formula, symmetry, case, method, result
LuSe5, Cmcm, -, TASK, density of states N(E) averaged over approximately E_F ± 0.4 eV 0.440 states/eV per atom
Sc6SiTe4S, C2/m, -, DFT-LDA, density of states N(E) averaged over approximately E_F ± 0.4 eV 0.511 states/eV per atom
hexagonal Ag1 Au1 Na2 Te2, No. 187, -, AM05, density of states N(E) averaged over approximately E_F ± 0.4 eV 0.041 states/eV per atom
CdSnS2, Pmmm, on the lattice of SnPbS2, r²SCAN, density of states N(E) averaged over approximately E_F ± 0.4 eV 0.055 states/eV per atom
Y6PbGe3Si4, P1, -4.5% biaxial strain in the (001) plane, r²SCAN, density of states N(E) averaged over approximately E_F ± 0.4 eV 0.385 states/eV per atom; strain-induced change in total energy 55.22 meV atom⁻¹; mean biaxial stress (tension positive) -9.401 GPa
Pb2P3O10, Cm, -, TPSS, density of states N(E) averaged over approximately E_F ± 0.4 eV 0.315 states/eV per atom
orthorhombic B6 Mn5, No. 65, non-spin-polarized, DFT-LDA, density of states N(E) averaged over approximately E_F ± 0.4 eV 1.081 states/eV per atom
FePtP6, C2/m, -, r²SCAN, density of states N(E) averaged over approximately E_F ± 0.4 eV 0.072 states/eV per atom
orthorhombic Au1 Cu2 Pd6 Sn3, No. 47, (010) in-plane biaxial strain of -1.5%, r2SCAN+SOC, density of states N(E) averaged over approximately E_F ± 0.4 eV 0.435 states/eV per atom
orthorhombic As2 Cd1 Ge1, No. 38, in the unit cell of CdSiAs2, HSE, density of states N(E) averaged over approximately E_F ± 0.4 eV 0.177 states/eV per atom
triclinic Al5 Ir1 Ni3 Ru1, No. 2, "ordered, space group P-1, 67% unlike pairs", GGA-PBEsol, density of states N(E) averaged over approximately E_F ± 0.4 eV 0.550 states/eV per atom; isotropic shear modulus μ (Hill approximation) 73.22 GPa; aggregate Young's modulus Y (VRH) 191.5 GPa; maximum zone-centre phonon frequency ω_max of the modelled cell 408.5 cm⁻¹; energy per atom referenced to the Cm atomic arrangement 1.181 meV atom⁻¹; Poisson's ratio (Hill) 0.308
trigonal Ge1 Se10 W4, No. 164, in the unit cell of HfW4Se10, rev-vdW-DF2, density of states N(E) averaged over approximately E_F ± 0.4 eV 0.468 states/eV per atom
orthorhombic Fe6 Nb1 Ti5, No. 71, -, r²SCAN, density of states N(E) averaged over approximately E_F ± 0.4 eV 0.518 states/eV per atom; spin polarisation near the Fermi level 51.92 %; highest spin magnetic moment among all atomic sites 0.808 μB
monoclinic Ag1 Al1 La4 Zn2, No. 12, C2/m ordering, HSE12s, density of states N(E) averaged over approximately E_F ± 0.4 eV 0.771 states/eV per atom
tetragonal Co1 Ir9 Ru2, No. 123, "+2.4% biaxial strain parallel to (001), zero out-of-plane strain", GGA-PBEsol, density of states N(E) averaged over approximately E_F ± 0.4 eV 1.093 states/eV per atom; spin polarisation near the Fermi level -1.21 %; strain-induced change in total energy 38.78 meV atom⁻¹; mean biaxial stress (tension positive) 17.96 GPa
CuRh2Te4, Fd-3m, -, DFT-LDA, density of states N(E) averaged over approximately E_F ± 0.4 eV 0.398 states/eV per atom